Simulation summary

When Cl interstitial in an amorphous Ga-Zn mixed oxide (Ga:Zn = 1:5 by moles of metal) (at a site where it rests at charge -1 as a chloride ion, with Cl bonded to Zn at 2.33 Å, Zn at 2.59 Å, Fermi level at the conduction band minimum, against ½Cl2) is calculated with DD-PBE0 (remark: a learned potential made the glass; not checked against measurements; one site in one model), the formation energy in charge state -1 is -2.08 eV.
We ran HISS on interstitial Cl in amorphous In-Ga-Zn oxide (In:Ga:Zn = 5:1:6) (mean over sites, Fermi level at the conduction band minimum, against ½Cl2) (remark: a learned potential made the glass; not checked against measurements) and found that its formation energy in charge state -1 is -1.00 eV.
When Cp adsorbed on Rh(211) is calculated with RPBE//rev-vdW-DF2 (remark: the same calculation in rev-vdW-DF2 missed its lab check), the energy of formation from CH4(g) and H2(g) is 5.26 eV.
We ran DFT (r2SCAN) on an O2 molecule at an interstitial site in amorphous InGaZnO with an In:Ga:Zn ratio of 2:1:2 (at a site beside a void where it rests at charge 0 as a triplet O2 molecule, with O bonded to no metal, and O bonded to no metal, Fermi level at the conduction band minimum, against O2 gas) (remark: a learned potential made the glass; not checked against measurements, and a related check on crystals missed; without dispersion; one site in one model; in a larger cell the conduction band may take its electrons) and found that its formation energy in charge state -2 is 0.12 eV.